| formula | space group | method | result | measured |
|---|---|---|---|---|
| GeSiO4 | P3121 | r²SCAN+rVV10 | electron density-of-states effective mass 0.48 m_0; hole density-of-states effective mass 17.16 m_0; smallest splitting between the lowest and next conduction bands near the conduction band minimum 1.27 eV; minimum directional electron effective mass 0.47 m_0; m*$_{e}$ along the heaviest axis 0.49 m_0; energy separation between the CBM and the opposite-spin conduction band edge 0.00 eV | - |
| LiMgGaO$_{3}$ | Cmc2$_{1}$ | r²SCAN+rVV10 | electron density-of-states effective mass 0.38 m_0; hole density-of-states effective mass 4.44 m_0; smallest splitting between the lowest and next conduction bands near the conduction band minimum 2.04 eV; minimum directional electron effective mass 0.34 m_0; m*$_{e}$ along the heaviest axis 0.42 m_0; energy separation between the CBM and the opposite-spin conduction band edge 0.00 eV | - |
| BeSiN2 | Pca21 | a calculation of effective masses (r²SCAN on HSE06's structure, without spin-orbit coupling) | electron density-of-states effective mass 0.46 m_0; hole density-of-states effective mass 3.15 m_0; average hole effective mass 1.87 m_0; smallest splitting between the lowest and next conduction bands near the conduction band minimum 0.00 eV; minimum directional electron effective mass 0.39 m_0; m*$_{e}$ along the heaviest axis 0.53 m_0 | - |
| Ag$_{32}$Cu$_{15}$Ge$_{2}$O$_{4}$(PO$_{4}$)$_{15}$ | P1 | r²SCAN, without spin-orbit coupling, at 300 K | electron density-of-states effective mass 1.80 m_0; hole density-of-states effective mass 7.61 m_0 | - |
| RbAcS$_{2}$ | R-3m | r²SCAN+rVV10, without spin-orbit coupling, at 300 K | electron density-of-states effective mass 1.40 m_0; hole density-of-states effective mass 6.65 m_0 | - |
| NaBaBi(BO$_{3}$)$_{2}$ | P-1 | r²SCAN+rVV10 | electron density-of-states effective mass 1.34 m_0; hole density-of-states effective mass 11.65 m_0; smallest splitting between the lowest and next conduction bands near the conduction band minimum 0.40 eV; minimum directional electron effective mass 0.74 m_0; m*$_{e}$ along the heaviest axis 2.03 m_0; energy separation between the CBM and the opposite-spin conduction band edge 0.00 eV | - |
| SiC (silicon carbide) | P6$_{3}$ | a calculation of effective masses (r²SCAN on HSE06's structure, without spin-orbit coupling) | electron density-of-states effective mass 0.66 m_0; hole density-of-states effective mass 0.84 m_0; average hole effective mass 0.67 m_0; smallest splitting between the lowest and next conduction bands near the conduction band minimum 0.72 eV; minimum directional electron effective mass 0.32 m_0; m*$_{e}$ along the heaviest axis 0.48 m_0 | SiC (phase not stated): hole mass = 1 m_e (mean value); SiC (α, wurtzite, P63mc): electron mass = 0.6 m_e |
| Zn2GeO4 | P4122 | r²SCAN+rVV10 | electron density-of-states effective mass 0.27 m_0; hole density-of-states effective mass 7.27 m_0; smallest splitting between the lowest and next conduction bands near the conduction band minimum 2.73 eV; minimum directional electron effective mass 0.27 m_0; m*$_{e}$ along the heaviest axis 0.28 m_0; energy separation between the CBM and the opposite-spin conduction band edge 0.00 eV | - |
| zinc-blende ZnO | - | r²SCAN+rVV10 | electron density-of-states effective mass 0.18 m_0; hole density-of-states effective mass 3.93 m_0; minimum directional electron effective mass 0.19 m_0; m*$_{e}$ along the heaviest axis 0.19 m_0; energy separation between the CBM and the opposite-spin conduction band edge 0.00 eV; minimum VB1–VB2 splitting over states near the VBM 0.00 eV | ZnO (phase not stated): electron mass = 0.24 m_e (single crystal, bare mass, above LO phonon frequency, Faraday effect) |
| Li2C2 | Immm | r2SCAN meta-GGA | electron density-of-states effective mass 0.71 m_0; hole density-of-states effective mass 5.02 m_0; smallest splitting between the lowest and next conduction bands near the conduction band minimum 2.15 eV; minimum directional electron effective mass 0.48 m_0; m*$_{e}$ along the heaviest axis 1.17 m_0; energy separation between the CBM and the opposite-spin conduction band edge 0.00 eV | - |
| Ga$_{2}$S$_{3}$ (gallium(III) sulfide) | P2$_{1}$ | r²SCAN+rVV10, without spin-orbit coupling, at 300 K | electron density-of-states effective mass 0.38 m_0; hole density-of-states effective mass 4.18 m_0 | - |
| Pb3O2(OH)2 | R3c | r2SCAN meta-GGA | electron density-of-states effective mass 0.45 m_0; hole density-of-states effective mass 11.26 m_0; r²SCAN mean hole effective mass m$_{h}$* 5.23 m_0; smallest splitting between the lowest and next conduction bands near the conduction band minimum 0.84 eV; minimum directional electron effective mass 0.42 m_0; m*$_{e}$ along the heaviest axis 0.48 m_0 | - |
| CdSb2O4 | P42/mbc | a calculation of effective masses (r²SCAN on HSE06's structure, without spin-orbit coupling) | electron density-of-states effective mass 0.91 m_0; hole density-of-states effective mass 5.37 m_0; average hole effective mass 1.82 m_0; smallest splitting between the lowest and next conduction bands near the conduction band minimum 0.20 eV; minimum directional electron effective mass 0.95 m_0; m*$_{e}$ along the heaviest axis 0.96 m_0 | - |
| B1 strontium oxide | - | a calculation of effective masses (r²SCAN on HSE06's structure, without spin-orbit coupling) | electron density-of-states effective mass 1.20 m_0; hole density-of-states effective mass 4.87 m_0; average hole effective mass 1.40 m_0; smallest splitting between the lowest and next conduction bands near the conduction band minimum 4.42 eV; minimum directional electron effective mass 0.52 m_0; m*$_{e}$ along the heaviest axis 0.52 m_0 | electron mass = 0.77 m_e (polaron, Hall mobility) |
| TlGa$_{3}$(BO$_{3}$)$_{4}$ | R-3c | r²SCAN+rVV10 | electron density-of-states effective mass 0.66 m_0; hole density-of-states effective mass 2.93 m_0; smallest splitting between the lowest and next conduction bands near the conduction band minimum 1.03 eV; minimum directional electron effective mass 0.54 m_0; m*$_{e}$ along the heaviest axis 1.09 m_0; energy separation between the CBM and the opposite-spin conduction band edge 0.00 eV | - |
| CaTe | P63/mmc | r²SCAN+rVV10 | electron density-of-states effective mass 0.88 m_0; hole density-of-states effective mass 0.46 m_0; smallest splitting between the lowest and next conduction bands near the conduction band minimum 0.36 eV; minimum directional electron effective mass 0.29 m_0; m*$_{e}$ along the heaviest axis 0.78 m_0; energy separation between the CBM and the opposite-spin conduction band edge 0.00 eV | - |
| CaBi$_{2}$O$_{4}$ | P4$_{2}$/mbc | r2SCAN meta-GGA | electron density-of-states effective mass 0.93 m_0; hole density-of-states effective mass 4.10 m_0; smallest splitting between the lowest and next conduction bands near the conduction band minimum 0.08 eV; minimum directional electron effective mass 0.84 m_0; m*$_{e}$ along the heaviest axis 1.25 m_0; energy separation between the CBM and the opposite-spin conduction band edge 0.00 eV | - |
| GaAsO4 | C2221 | r²SCAN+rVV10 | electron density-of-states effective mass 0.44 m_0; hole density-of-states effective mass 5.11 m_0; smallest splitting between the lowest and next conduction bands near the conduction band minimum 2.63 eV; minimum directional electron effective mass 0.44 m_0; m*$_{e}$ along the heaviest axis 0.46 m_0; energy separation between the CBM and the opposite-spin conduction band edge 0.00 eV | - |
| ordered Cs$_{1.5}$K$_{0.5}$TeO$_{3}$ | P321 | r²SCAN+rVV10 | electron density-of-states effective mass 2.76 m_0; hole density-of-states effective mass 5.85 m_0; smallest splitting between the lowest and next conduction bands near the conduction band minimum 0.57 eV; minimum directional electron effective mass 1.42 m_0; m*$_{e}$ along the heaviest axis 4.68 m_0; energy separation between the CBM and the opposite-spin conduction band edge 0.00 eV | - |
| ordered Mg$_{0.5}$Zn$_{0.5}$O | P4/nmm | r2SCAN meta-GGA | electron density-of-states effective mass 0.31 m_0; hole density-of-states effective mass 5.49 m_0; smallest splitting between the lowest and next conduction bands near the conduction band minimum 2.55 eV; minimum directional electron effective mass 0.31 m_0; m*$_{e}$ along the heaviest axis 0.32 m_0; energy separation between the CBM and the opposite-spin conduction band edge 0.00 eV | - |
| ScTaO$_{4}$ (scandium tantalate) | P2$_{1}$/c | r²SCAN+rVV10 | electron density-of-states effective mass 1.10 m_0; hole density-of-states effective mass 2.38 m_0; smallest splitting between the lowest and next conduction bands near the conduction band minimum 0.53 eV; minimum directional electron effective mass 0.36 m_0; m*$_{e}$ along the heaviest axis 5.88 m_0; energy separation between the CBM and the opposite-spin conduction band edge 0.00 eV | - |
| Pb(SO$_{4}$)F$_{2}$ | P2$_{1}$/c | r²SCAN+rVV10 | electron density-of-states effective mass 0.80 m_0; hole density-of-states effective mass 10.84 m_0; smallest splitting between the lowest and next conduction bands near the conduction band minimum 0.45 eV; minimum directional electron effective mass 0.60 m_0; m*$_{e}$ along the heaviest axis 0.99 m_0; energy separation between the CBM and the opposite-spin conduction band edge 0.00 eV | - |
| SrFe$_{2}$OS$_{2}$ | Pmmn | r²SCAN+rVV10 | electron density-of-states effective mass 6.80 m_0; hole density-of-states effective mass 10.09 m_0; smallest splitting between the lowest and next conduction bands near the conduction band minimum 0.00 eV; minimum directional electron effective mass 4.07 m_0; m*$_{e}$ along the heaviest axis 14.8 m_0; energy separation between the CBM and the opposite-spin conduction band edge 0.00 eV | - |
| SiS$_{2}$ (silicon disulfide) | P2$_{1}$/c | r²SCAN+rVV10, without spin-orbit coupling, at 300 K | electron density-of-states effective mass 0.61 m_0; hole density-of-states effective mass 5.35 m_0 | - |
| YAuO2 | R-3m | r2SCAN meta-GGA | electron density-of-states effective mass 1.13 m_0; hole density-of-states effective mass 5.67 m_0; smallest splitting between the lowest and next conduction bands near the conduction band minimum 1.76 eV; minimum directional electron effective mass 0.35 m_0; m*$_{e}$ along the heaviest axis 0.87 m_0; energy separation between the CBM and the opposite-spin conduction band edge 0.00 eV | - |
| BaY$_{2}$O$_{4}$ (barium yttrium oxide) | Pnma | a calculation of effective masses (r²SCAN on HSE06's structure, without spin-orbit coupling) | electron density-of-states effective mass 0.74 m_0; hole density-of-states effective mass 3.64 m_0; average hole effective mass 3.17 m_0; smallest splitting between the lowest and next conduction bands near the conduction band minimum 0.39 eV; minimum directional electron effective mass 0.40 m_0; m*$_{e}$ along the heaviest axis 1.16 m_0 | - |
| Zn2Be8Se7S3 | P2 | r²SCAN+rVV10, without spin-orbit coupling, at 300 K | electron density-of-states effective mass 0.38 m_0; hole density-of-states effective mass 1.02 m_0 | - |
| ScSbO$_{4}$ | P2/c | r²SCAN+rVV10 | electron density-of-states effective mass 0.59 m_0; hole density-of-states effective mass 6.19 m_0; smallest splitting between the lowest and next conduction bands near the conduction band minimum 1.14 eV; minimum directional electron effective mass 0.46 m_0; m*$_{e}$ along the heaviest axis 1.08 m_0; energy separation between the CBM and the opposite-spin conduction band edge 0.00 eV | - |
| MgGeTeO6 | P42nm | r²SCAN+rVV10 | electron density-of-states effective mass 0.33 m_0; hole density-of-states effective mass 1.55 m_0; smallest splitting between the lowest and next conduction bands near the conduction band minimum 1.51 eV; minimum directional electron effective mass 0.32 m_0; m*$_{e}$ along the heaviest axis 0.35 m_0; energy separation between the CBM and the opposite-spin conduction band edge 0.00 eV | - |
| Cs$_{2}$AgAlF$_{6}$ | Fm-3m | r²SCAN+rVV10 | electron density-of-states effective mass 0.59 m_0; hole density-of-states effective mass 26.64 m_0; smallest splitting between the lowest and next conduction bands near the conduction band minimum 3.23 eV; minimum directional electron effective mass 0.60 m_0; m*$_{e}$ along the heaviest axis 0.60 m_0; energy separation between the CBM and the opposite-spin conduction band edge 0.00 eV | - |
| ScGaTeO$_{6}$ | P321 | r²SCAN+rVV10 | electron density-of-states effective mass 0.48 m_0; hole density-of-states effective mass 22.82 m_0; smallest splitting between the lowest and next conduction bands near the conduction band minimum 0.25 eV; minimum directional electron effective mass 0.46 m_0; m*$_{e}$ along the heaviest axis 0.57 m_0; energy separation between the CBM and the opposite-spin conduction band edge 0.00 eV | - |
| AgGa$_{6}$Br$_{6}$Cl$_{5}$ | P1 | r²SCAN, without spin-orbit coupling, at 300 K | electron density-of-states effective mass 0.75 m_0; hole density-of-states effective mass 1.46 m_0 | - |